Calculated properties

We ran HSEsol on Ca2RhPdSn4 in Amm2 and found that its average DOS within approximately ±0.4 eV of the Fermi level is 0.316 states/eV per atom.
When AlIn5As2Sb4 in Pm is calculated with SCAN+rVV10, the calculated HOMO-LUMO energy gap ΔEHL is 0.086 eV.